Calculated properties

crystal & symmetry & theory & bulk modulus [GPa] \\
\hline
Ba2Pt3Zn6 & P-62m & PET-MAD-S 1.6 (machine-learned potential) & 57 \\
Ag3Cu3Pt & Cmcm & MACE-MPA-0 (machine-learned potential) & 110 \\